{"formula": "4H-SiC(0001), with one OH on each top Si atom", "case": "C atom (bonded to H, O and 2 C) of intact adsorbed AlMe2(OiPr), coverage 1.02 per nm²", "xc": "r2SCAN+rVV10", "remark": "an idealized termination", "length of the C–H bond [Å]": 1.10, "length of the C–O bond [Å]": 1.45, "bond length d(C-C) [Å]": 1.52, "vertical offset Δz from the highest non-H atom of the pre-adsorption surface [Å]": 3.0}
{"formula": "Mo–O bond cleavage in MoO₂(OH)-OMoO₂OH (a cluster model of MoO₃) by H₃PO₄ in aqueous solution", "case": "1 supplementary explicit water, [etchant] 1 mol/L, the new group coordinating to the metal as the first step", "xc": "LC-ωPBE-D3(BJ)/SMD//B3LYP-D4", "remark": "this method missed its lab check; the metal has fewer neighbors than in many solids, so may react far more easily than its film; the metal may hold too few waters; ωB97M-V's barriers on metals are below measured ones; forms with a further bridge, which can be much lower, were left out", "Gibbs energy of activation at 25 °C taken as the largest increase from the reactants or any preceding minimum [kJ/mol]": 35.9, "log10 of the per-bond transition state theory rate in s⁻¹ at 25 °C in 1 M etchant": 6.5}
{"formula": "reaction [TaO(C₂H₄NO₂)(OH)₃]⁻ + H₂O ⇌ [TaO(C₂H₄NO₂)(OH)₄]²⁻ + H⁺ in aqueous solution", "case": "ligand, in any protonation state: glycinate", "xc": "DLPNO-CCSD(T)/CBS//B3LYP-D4 plus ωB97M-V/SMD solvation with no outer waters and a literature proton hydration energy", "remark": "the same calculation in ωB97M-V/SMD missed its lab check; the method's mean absolute error on like measurements is 4.4 log units", "ionisation constant pKa at 25 °C": 18.2}
{"formula": "SiH₃(NiPr₂) on Ge(100)(2×1) with a single OH and a single H on each dimer, the OH groups aligned on one side of the row", "case": "coverage 0.78 per nm², reacted: split into SiC6H17NO (with OH from the surface, unbound) and H (on Ge), 1 Si-H bond opened", "xc": "r2SCAN+rVV10", "remark": "not checked against measurements; other products may be lower", "ΔE_ads, reactive, from the gas phase (exothermic < 0) [eV]": -1.57}
{"formula": "hydroxyl-terminated hexagonal La₂O₃(0001) with a surface OH density of 10.0 nm⁻²", "case": "O atom (bonded to C, and to La of the surface; accepting an H bond from O) of intact adsorbed HCOOH, surface coverage 0.83 nm⁻²", "xc": "r2SCAN on r2SCAN+rVV10 geometries", "remark": "one of several forms of this termination; the surface is metastable, as it has a lower form; at best metastable, as a reacted form is lower; a bond of the surface opens", "Bader effective charge of oxygen in the ground state [e]": -1.33}
{"formula": "bare Ag(111)", "case": "ordered monolayer of the phosphonic acid C11H23O3P (R-PO(OH)2 → RPO3H* + ½ H2, R = undec-10-enyl), 4.63 molecules per nm², 1 per cell", "xc": "optB88-vdW on rev-vdW-DF2 geometries", "remark": "not checked against measurements; noisy by about 0.05 eV", "work function of the bare surface [eV]": 4.80}
{"formula": "amorphous In-Ga-Zn oxide (In:Ga:Zn = 1:2:1)", "case": "O atom (bonded to 2 In and 1 Zn; 3.02 Å from the defect) at an O vacancy holding one H (charge -1; as H on metal; the missing O was bonded to 1 In and 2 Ga; nearest metals Ga at 1.9 Å, In at 2.0 Å, Ga at 2.5 Å, Zn at 2.7 Å and In at 3.1 Å)", "xc": "r²SCAN", "remark": "such values missed their lab check; a learned potential made the glass; metals trap two of the electrons, and in HSE06 such forms are almost never as stable as charge +1; includes a lasting rearrangement of the glass", "nuclear quadrupole coupling constant C_Q of ¹⁷O [MHz]": 5.98, "η_Q": 0.60}
{"formula": "initially bare rutile SnO2(110), after replacing 4.7 O per nm² by S", "case": "reaction O(surface) + H2S(g) → S(surface) + H2O(g), lateral cell area of 1.29 nm²", "xc": "(RPA+rSE)@PBEsol//r2SCAN+rVV10", "remark": "not checked against measurements; sensitive to the slab's thickness", "coverage-averaged reaction energy, 0 → this coverage [eV]": -0.31}
{"formula": "beta-Si3N4", "sg": "P63/m", "case": "Hf on Si's site next to O on N's site, charge +1, on the N site with 3 Si at 1.73 Å, atom: Hf with 4 N at 1.97 to 2.76 Å and 1 O at 2.04 Å, part of the defect", "xc": "HSE06 ΔSCF on r2SCAN geometries", "remark": "such values missed their lab check, which had only other elements; the frozen core may make Hf's shifts 10 to 20% too large", "ΔE_B(Hf 4f) relative to Hf_Si (q = 0) [eV]": 1.20}
{"formula": "otherwise clean silicon (001) surface with 2×1 periodicity and a single germanium atom immediately below the reaction site", "case": "reaction SiH3* → SiH2* + H* (decomposition of an adsorbed fragment; the group's H moves to a surface Si atom that is three or more bonds from its site) at the two atoms of one dimer (Si-SiH3 and Si-H), 2.36 nm² slab cell", "xc": "transition-state theory on rev-vdW-DF2//r2SCAN+rVV10", "remark": "r2SCAN+rVV10 missed its lab check on barriers; a bare dimer is flat rather than buckled in some state; a spin crossing wasn't calculated; a structure isn't fully relaxed", "log10(k/s⁻¹) at 400 °C": 5.3, "log10(k/s⁻¹) at 600 °C": 7.0, "log10(k/s⁻¹) at 800 °C": 8.0, "log10(k/s⁻¹) at 1000 °C": 8.8}
{"formula": "InGaZnO₄ (indium gallium zinc oxide)", "sg": "No. 10", "case": "N interstitial, Ga and Zn ordered in rows, charge 0, spin 1/2, about Cs symmetry, nucleus: O with 2 Ga at 1.94 to 2.00 Å and 2 Zn at 1.96 Å, 2.59 Å from the atom with the most spin", "xc": "PBEsol on HSE06 geometries", "¹⁷O isotropic hyperfine coupling constant [MHz]": 3.23, "¹⁷O anisotropic hfi parameter (A∥ − a)/2 [MHz]": -1.29, "¹⁷O quadrupole coupling constant [MHz]": 1.60, "spin density integrated over the atom's Voronoi cell [electrons]": 0.004}
{"formula": "OH-terminated α-cristobalite SiO₂(101) bearing 4.9 single Si–OH groups per square nanometer", "case": "N atom (in C4H12NO3Si; bonded to 2 C and Si) of the adsorbed product of the step O-SiH2(NEt2)* + O3 → O-SiH2(NEtCHMe-OOOH)* (earlier: SiH2(NEt2)2 binds at O-H and loses NEt2 as HNEt2), surface coverage 0.61 nm⁻²", "xc": "r2SCAN ΔSCF on r2SCAN+rVV10 geometries", "remark": "its lab check passed, but had no case like this; the product may have lower forms", "binding energy E_b of the nitrogen 1s level with respect to the vacuum level of the surface without adsorbates (calibrated to one measured line) [eV]": 404.41}
{"formula": "aqueous-phase Si–P bond scission in the cluster model Si(OH)₃–PH₂ of P-doped Si, etchant OH⁻", "case": "3 additional explicit water molecules, 1 M etchant, associative mechanism", "xc": "ωB97M-V/SMD//B3LYP-D4", "remark": "this method missed its lab check", "Gibbs energy of activation at 25 °C taken as the largest increase from the reactants or any preceding minimum [kJ/mol]": 52.2, "log10 of the per-bond transition state theory rate in s⁻¹ at 25 °C in 1 M etchant": 3.6, "log_10 of the per-bond second-order Eyring rate constant (M⁻¹ s⁻¹) at 25 °C in the dilute limit": 5.9}
{"formula": "saddle point for the gas-phase VOCl₃ + H₂O₂ → VO(OOH)Cl₂ + HCl protonolysis reaction", "case": "S = 0 pathway", "xc": "ωB97X-D3(BJ)", "length of the breaking V–Cl bond [Å]": 2.57, "Mayer bond order of the breaking V–Cl bond": 0.57, "length of the breaking H–O bond [Å]": 1.32, "Mayer bond order of the breaking H–O bond": 0.31, "length of the forming V–O bond [Å]": 1.95, "Mayer bond order of the incipient V···O bond": 0.81}
{"formula": "perovskite-type SrZrO₃ with 2 Sr replaced by K and 1 O removed, per 8 formula units", "case": "configuration: lowest-energy found, stress: none, space group: Pm", "xc": "r2SCAN+rVV10", "remark": "not checked against measurements", "O weight at the valence band maximum (VBM)": 0.98, "relative contribution of Zr orbitals to the CB edge": 0.50, "relative contribution of O orbitals to the CB edge": 0.30, "relative contribution of Sr orbitals to the CB edge": 0.17}
{"formula": "Si₃N₄/Al₀.₂₅Ga₀.₇₅N stack with interfaces on the polar Al₀.₂₅Ga₀.₇₅N faces", "case": "N atom (bonded to 1 H at 1.01 Å, 1 Al at 1.90 Å and 2 Ga at 1.95 Å; bonded to the added H; 1.5 Å into the Al0.25Ga0.75N from the interface at the metal face (0001) of Al0.25Ga0.75N) at interstitial H (charge +1; 1.4 Å into the Al0.25Ga0.75N from the interface at the metal face (0001) of Al0.25Ga0.75N) in a stack", "xc": "HSE06 ΔSCF", "remark": "atoms' shifts narrowly missed their lab check; one small model of the interface", "N 1s CLS vs. the mean BE in the defect-free Al₀.₂₅Ga₀.₇₅N interior [eV]": 1.20}
{"formula": "CHCHNH₂* → CHCHNH* + H* on the Al-terminated NiAl(100) surface", "xc": "rev-vdW-DF2", "remark": "not checked against measurements", "reaction energy for separately adsorbed reactants and products [eV]": -0.39}
{"formula": "amorphous Ga₂O₃", "case": "O atom (bonded to 3 Ga; 2.37 Å from the defect) at an O vacancy holding two H (charge 0; as two H on metals; the missing O was bonded to 3 Ga; nearest metals Ga at 1.6 Å, Ga at 2.0 Å, Ga at 2.1 Å, Ga at 3.0 Å and Ga at 3.6 Å)", "xc": "HSE06 on r2SCAN geometries", "remark": "such values missed their lab check; a learned potential made the glass", "nuclear quadrupole coupling constant C_Q of ¹⁷O [MHz]": 5.50}
{"formula": "gas-phase ligand exchange between Ti(N(CH₃)₂)4 and SiH(CH₃)₃ yielding TiH(N(CH₃)₂)3 and Si(CH₃)₃(N(CH₃)₂)", "xc": "transition-state theory with Eckart tunneling on ωB97M-V//ωB97X-D3(BJ)", "remark": "not checked against measurements; a lower saddle may exist", "log10 of the per-collision reaction probability at 100 °C in the high-pressure limit": -17.7, "log10 of the per-collision reaction probability at 200 °C in the high-pressure limit": -15.5, "log10 of the per-collision reaction probability at 300 °C in the high-pressure limit": -14.1, "log10 of the per-collision reaction probability at 400 °C in the high-pressure limit": -13.1}
{"formula": "the reaction SiCl2OC(CH3)(CHC(CH3)(O))* → acac* + SiCl2* on Co/Si-terminated CoSi2(110)", "case": "acac: acetylacetonate", "xc": "optB88-vdW//rev-vdW-DF2", "remark": "not checked against measurements", "reaction energy for separately adsorbed reactants and products [eV]": 0.23}
{"formula": "surface reaction RuO₃(OH)_ads → RuO₄_ads + H_ads on RuAl(110), Al/Ru termination", "xc": "optB88-vdW//rev-vdW-DF2", "remark": "this method puts whole depositions too far uphill", "reaction energy for separately adsorbed reactants and products [eV]": -0.72}
{"formula": "bare Ta(110)", "case": "O atom (bonded to C, and to 3 Ta of the surface) of intact adsorbed HCOOH, coverage 0.81 per nm²", "xc": "PBEsol ΔSCF on r2SCAN+rVV10 geometries", "O 1s binding energy (referenced to the Fermi level, calibrated to one measured line) [eV]": 532.38}
{"formula": "H at an interstitial site in amorphous In-Zn oxide (In:Zn = 5:1 at. ratio)", "case": "174-atom supercell, sample 5, E_F at the CBM, referenced to ½H₂", "xc": "DD-PBE0", "remark": "a learned potential made the glass; the activation energy is too high, to judge by measurements", "formation energy of the most stable site plus percolation barrier for migration, charge +1 [eV]": -0.02}
{"formula": "amorphous Si2N2O with 1.7 NH2, 3.4 OH and 3.4 NH per nm²", "case": "O atom (in C2HF3O2; bonded to H and C; accepting an H bond from O) of reacted CF3COOH (inserted into a surface Si-N bond), coverage 0.85 per nm²", "xc": "HSE06 ΔSCF on r2SCAN+rVV10 geometries", "remark": "not checked against measurements; one small patch, and a learned potential made the glass; the surface is metastable, as it has a lower form; other products may be lower", "O 1s BE shift (ref. O bound to H and C in CF₃COOH gas) [eV]": -2.63}
{"formula": "a-InGaO (In:Ga = 1:5)", "case": "Ga atom (bonded to 4 O; 3.65 Å from the defect) at an O vacancy (charge +2; the missing O was bonded to 2 Ga; nearest metals Ga at 2.7 Å, Ga at 2.7 Å, Ga at 2.9 Å, Ga at 2.9 Å and Ga at 3.4 Å)", "xc": "r²SCAN", "remark": "not checked against measurements; a learned potential made the glass; includes a lasting rearrangement of the glass; without the cell's charged background, about 0.2 eV higher per unit of positive charge; with the core hole its sign may differ", "initial-state Ga 1s core-level binding energy shift relative to the Ga average in the defect-free film [eV]": -0.27, "Ga 1s binding energy shift without final-state effects, relative to the same atom in the absence of the defect [eV]": -0.36}
{"formula": "PH₃ on fluorinated bixbyite Y₂O₃(111) (9.3 F/nm²)", "case": "not dissociated, surface concentration 0.52E14 cm-2", "xc": "r2SCAN+rVV10", "remark": "one of several forms of this termination", "shortest bond length between an P atom of the adsorbate and an Y atom of the surface [Å]": 3.05, "largest Δd(P-H) on adsorption [Å]": -0.007}
{"formula": "a-InZnO (In:Zn = 1:1)", "case": "O atom (bonded to 1 In and 3 Zn; 1.68 Å from the defect) at interstitial H (charge +1; as a hydroxyl; nearest metals Zn at 2.3 Å, Zn at 2.3 Å, Zn at 2.6 Å, In at 2.6 Å and In at 2.8 Å)", "xc": "HSE06 on r2SCAN geometries", "remark": "such values missed their lab check; a learned potential made the glass", "nuclear quadrupole coupling constant C_Q of ¹⁷O [MHz]": 1.85}
{"formula": "initially clean Al(111) surface with O at a coverage of 4.8 × 10¹⁴ cm⁻²", "case": "recoil ejection of O from the surface, O recoil perpendicular to and away from the surface, site 0.01 Å below the outermost atom, 3 O–Al surface bonds, cell area 0.83 nm², 0 K", "xc": "r2SCAN molecular dynamics", "remark": "this method missed its lab check on differences between elements' cohesive energies; from the kinematics of one elastic head-on hit from behind, so not a sputtering threshold", "minimum incident He ion energy to reach the recoil threshold [eV]": 15.0, "minimum incident Ne ion energy to reach the recoil threshold [eV]": 9.72, "minimum incident Ar ion energy to reach the recoil threshold [eV]": 11.7, "minimum incident Kr ion energy to reach the recoil threshold [eV]": 17.8, "minimum incident Xe ion energy to reach the recoil threshold [eV]": 24.8, "minimum electron kinetic energy needed to reach the recoil threshold [keV]": 65.7}
{"formula": "C-substituted AlP (F-43m, P-site dopant fraction 6.25%, dopant concentration 1.5×10²¹ cm⁻³)", "case": "periodically repeated neutral dopants, lattice constants fixed at the undoped r2SCAN values, no SOC", "xc": "TASK on r2SCAN geometries", "remark": "the same calculation in HSE06 missed its lab check", "rigid-band optical mass of the undoped host at the same hole density [m_e]": 0.653, "unscreened Drude plasma frequency of the pure host with equivalent rigid-band hole doping [eV]": 1.79}
{"formula": "the reaction Mo(CH2CHCH2)Cp(CO)2* → MoCp(CO)2* + CH2CHCH2* on Mo(110) precovered with 9.1 CO per nm²", "case": "1.75 nm² cell", "xc": "harmonic transition-state theory on r2SCAN+rVV10//rev-vdW-DF2", "remark": "the same calculation in rev-vdW-DF2 missed its lab check on clean surfaces' barriers; the barrier may be far too high, as the path may not begin at the reactant's lowest pose; any barrier to entering the layer is left out; may be too fast, as any rise to the separated fragments isn't counted", "log10(s_r) at 300 °C, with s_r the reactive sticking coefficient without blocking by the layer": 0.0}
{"formula": "a shorted capacitor of polar (Pca21) HfO2 (001) between Mo(110) electrodes", "case": "8 cation planes thick, bcc Mo strained to fit the film, abrupt single-domain model, polarization counted from cubic fluorite, with 1/2 O added for each outermost cation at its top interface, polarized away from the top interface", "xc": "PBEsol on r2SCAN+rVV10 geometries", "remark": "not checked against measurements", "out-of-plane electric field E_z inside the film (negative if antiparallel to P) [MV/cm]": 3.4}
{"formula": "a-GaZnO (Ga:Zn = 1:2)", "case": "O atom (bonded to 1 Ga and 2 Zn; 3.23 Å from the defect) at interstitial H (charge +1; as a hydroxyl; nearest metals Zn at 2.5 Å, Ga at 2.5 Å, Zn at 2.6 Å, Zn at 2.9 Å and Zn at 3.1 Å)", "xc": "r²SCAN", "remark": "not checked against measurements; a learned potential made the glass; without the cell's charged background, about 0.2 eV higher per unit of positive charge; with the core hole its sign may differ", "initial-state O 1s core-level binding energy shift relative to the O average in the defect-free film [eV]": -0.47, "O 1s binding energy shift without final-state effects, relative to the same atom in the absence of the defect [eV]": 0.16}